Calculations on the reaction Si-OH + HBr → Si-Br + H2O of one molecule with one Si-OH bond in amorphous SiO2 with one OH group to six Si (modelled as Si36O75H6) (at one 1.62 Å bond picked for a low product, with the attacked Si bonded to 4 O, and the leaving O to 1 H and 1 Si at an angle of 118° to the bond, with the molecule beside it, before it reacts) with r2SCAN+rVV10 (remark: the glass is a bond-switching model) yield a q_Bader(attacked Si) of 3.25 e, an atoms-in-molecules (AIM) net charge of the leaving oxygen of -1.47 e, a QTAIM charge of the molecule's Br atom of -0.22 e and a Bader charge of the transferred hydrogen of 0.22 e.
With r2SCAN+rVV10, we obtain for the reaction Si-O + CH3OH → Si-OCH3 + H-O of one molecule with one Si-O bond in amorphous silicon oxycarbide with 9% C and no H (modelled as Si42C10O64) (at one 1.63 Å bond picked as typical, with the attacked Si bonded to 4 O, and the leaving O to 2 Si at an angle of 134° to the bond, with the molecule beside it, before it reacts) (remark: the glass is a bond-switching model) a q_Bader(attacked Si) of 3.26 e, an atoms-in-molecules (AIM) net charge of the leaving oxygen of -1.63 e, a QTAIM charge of the molecule's O atom of -1.18 e and a Bader charge of the transferred hydrogen of 0.63 e.
Calculations on the reaction Si-O + HBr → Si-Br + H-O of one molecule with one Si-O bond in bond-switching model of amorphous SiO2 at normal density (product of attack on a representative 1.61 Å Si–O bond, attacked Si initially coordinated by 4 O, leaving O by 2 Si at 146° to that bond) with r2SCAN+rVV10 (remark: the glass is a bond-switching model; the attacked bond doesn't fully break) yield a q_Bader(attacked Si) of 3.15 e, an atoms-in-molecules (AIM) net charge of the leaving oxygen of -1.45 e, a QTAIM charge of the molecule's Br atom of -0.66 e and a Bader charge of the transferred hydrogen of 0.64 e.
Calculations on the reaction Si-O + NH3 → Si-NH2 + H-O of one molecule with one Si-O bond in amorphous La2Si2O7 (at one 1.64 Å bond picked for a low product, with the attacked Si bonded to 4 O, and the leaving O to 1 Si and 2 La at angles of 86° and 165° to the bond, with the molecule beside it, before it reacts) with r2SCAN+rVV10 (remark: a learned potential made the glass; other bonds change too) yield a q_Bader(attacked Si) of 3.21 e, an atoms-in-molecules (AIM) net charge of the leaving oxygen of -1.56 e, a QTAIM charge of the molecule's N atom of -1.30 e and a Bader charge of the transferred hydrogen of 0.42 e.
With r2SCAN+rVV10, we obtain for the reaction Si-CH3 + H2S → Si-SH + CH4 of one molecule with one Si-CH3 bond in Si30C10O55H30 model of organosilicate glass (SiCOH) with a methyl-to-silicon ratio of 1:3 (product of attack on Si bonded to 3 O and 1 C, at one 1.84 Å bond chosen for a low-energy TS, the leaving C linked to 3 H and 1 Si with angles of 111°, 111° and 111° to that bond) (remark: the glass is a bond-switching model) a q_Bader(attacked Si) of 3.14 e and a QTAIM charge of the molecule's S atom of -0.68 e.
Calculations on the reaction Si-Si + HCl → Si-Cl + H-Si of one molecule with one Si-Si bond in amorphous SiO_x (x = 1.5) in a supercell of composition Si44O66 (product, at a typical 2.31 Å Si–Si bond, attacked Si bonded to 1 O and 3 Si, leaving Si to 3 O and 1 Si at 105°, 111° and 116° to the bond) with r2SCAN+rVV10 (remark: the glass is a bond-switching model) yield a q_Bader(attacked Si) of 1.44 e, an atoms-in-molecules (AIM) net charge of the leaving silicon of 3.12 e, a QTAIM charge of the molecule's Cl atom of -0.74 e and a Bader charge of the transferred hydrogen of -0.67 e.
With r2SCAN+rVV10, we obtain for the reaction Si-O + CH3OH → Si-OCH3 + H-O of one molecule with one Si-O bond in Si32C16O48H32 supercell representing OSG (SiCOH) with one CH2 bridge per three oxygen bridges (at one 1.64 Å bond picked for a low product, with the attacked Si bonded to 3 O and 1 C, and the leaving O to 2 Si at an angle of 135° to the bond, with the molecule beside it, before it reacts) (remark: the glass is a bond-switching model) a q_Bader(attacked Si) of 3.15 e, an atoms-in-molecules (AIM) net charge of the leaving oxygen of -1.63 e, a QTAIM charge of the molecule's O atom of -1.20 e and a Bader charge of the transferred hydrogen of 0.64 e.
Calculations on the reaction Si-O + HBr → Si-Br + H-O of one molecule with one Si-O bond in fluorosilicate glass (SiOF) with 7% F (modelled as Si36F8O68) (at one 1.63 Å bond picked for a low product, with the attacked Si bonded to 4 O, and the leaving O to 2 Si at an angle of 128° to the bond, at the transition state) with r2SCAN+rVV10 (remark: the glass is a bond-switching model; the highest of 2 saddles) yield a q_Bader(attacked Si) of 3.25 e, an atoms-in-molecules (AIM) net charge of the leaving oxygen of -1.52 e, a QTAIM charge of the molecule's Br atom of -0.73 e and a Bader charge of the transferred hydrogen of 0.67 e.